* amorphous SiO2 with a methylated surface, used as a model of SiOCH, having 2.8 Si-CH3 and 1.4 OH per square nanometer, reaction C3H9OSi* + H* → C3H10OSi at a full inhibitor layer of (dimethylamino)trimethylsilane (bound by SiMe3(NMe2) + H* → SiC3H9* + C2H7N; 0.7 per nm²), slab cell with a surface area of 1.45 nm²: r²SCAN+rVV10 (remark: this method missed its lab check on layers' densities and losses; from a constrained structure, not a true saddle; one patch of a glass that a learned potential made; the products lie above the transition state; the saddle may be that of another motion; the slab may have a lower form) activation barrier 5.67 eV
* otherwise H-covered Si(001)-2×1 with unrebonded SB steps, reaction SiH2Cl2(g) → SiHCl2* + H* (dissociative adsorption) at two neighbouring atoms of a step's edge (bare Si and bare Si), 4.73 nm² cell: HSE06-D3(BJ)//r²SCAN+rVV10 (remark: r2SCAN+rVV10 missed its lab check on barriers; a spin crossing wasn't calculated) energy barrier measured from the adsorbed state 0.30 eV, ETS relative to separated reactants -0.22 eV, activation energy for the back reaction 2.40 eV, energetic span δE, max(Ej − Ei) with state j after state i 0.30 eV
* chlorine-terminated Si(001)-2×1 surface, reaction H(g) + Cl* → HCl(g) (abstraction by a radical) at a surface Ge atom next to Si, lateral cell area of 2.36 nm²: HSE06-D3(BJ)//r²SCAN+rVV10 with a CCSD(T) cluster correction (remark: r2SCAN+rVV10 missed its lab check on barriers) energy barrier measured from the adsorbed state 0.24 eV, ETS relative to separated reactants 0.22 eV, Ea,rev (from adsorbed products) 1.27 eV, max(Ej − Ei) over all states i and later states j of the reaction path, including the desorbed state 0.24 eV
* amorphous Si3N4 with 4.3 NH2 and 4.3 NH per nm², reaction C3H7Cl2Si* + H* → C3H8 + Cl2Si* at a full inhibitor layer of trichloro(propyl)silane (bound by Si(nPr)Cl3 + H* → SiC3H7Cl2* + HCl; 2.6 per nm²), 1.16 nm² cell: optB88-vdW//r²SCAN+rVV10 (remark: r2SCAN+rVV10 missed its lab check on layers' densities and losses; its edge-sharing tetrahedra may be unusually reactive; one patch of a glass that a learned potential made; the slab has a lower form) activation barrier 3.29 eV, energy of reaction to the adsorbed products 0.58 eV, reaction energy with products at infinite separation 0.72 eV, energy cost of desorbing the volatile by-product 0.15 eV